DFT results

According to r2SCAN ΔSCF, a Hf atom (bonded to 6 O at 1.99 to 2.36 Å; 2.7 Å into the monoclinic HfO2(001) from the electrode's outer plane) in a stack of monoclinic HfO2(001) sandwiched between TiN(111) electrodes (remark: atoms' shifts narrowly missed their lab check; one small model of the interface; a final state screened by an electron from the metal, up to 1 eV under the poorly screened one; the oxide's binding energies are probably too high) has a Hf 4f core-level shift relative to the free HfF4 molecule (solid BE from EF, molecular BE from E_vac) of -8.77 eV.

According to PBEsol ΔSCF on r2SCAN geometries, the mean line of the regular Hf atoms 3 to 5.5 Å from the metal in the amorphous HfO2 in a stack of amorphous HfO2 between Pt(111) electrodes (remark: one small model of the interface; the stack has a lower, rebuilt form; the oxide's binding energies are probably too high) has a Hf 4f core-level shift relative to the free HfF4 molecule (solid BE from EF, molecular BE from E_vac) of -9.24 eV.

According to PBEsol ΔSCF on r2SCAN geometries, a Hf atom (bonded to 5 O at 2.02 to 2.56 Å and 1 N at 2.29 Å; 2.6 Å into the amorphous HfO2 from the electrode's outer plane) in a stack of TaN(001)/a-HfO2/TaN(001) (+4.8 O/nm²) (remark: atoms' shifts narrowly missed their lab check; one small model of the interface; the stack has a lower, rebuilt form; a final state screened by an electron from the metal, up to 1 eV under the poorly screened one; the oxide's binding energies are probably too high) has a Hf 4f core-level shift relative to the free HfF4 molecule (solid BE from EF, molecular BE from E_vac) of -8.18 eV.

According to PBEsol ΔSCF on r2SCAN geometries, a Hf atom (bonded to 6 O at 1.95 to 2.26 Å; 3.1 Å into the amorphous HfO2 from the electrode's outer plane) in a stack of a-HfO2 between two Ti3AlC(001) contacts (remark: atoms' shifts narrowly missed their lab check; one small model of the interface; the stack's own moments are left out; a final state screened by an electron from the metal, up to 1 eV under the poorly screened one; the oxide's binding energies are probably too high) has a Hf 4f core-level shift relative to the free HfF4 molecule (solid BE from EF, molecular BE from E_vac) of -8.20 eV.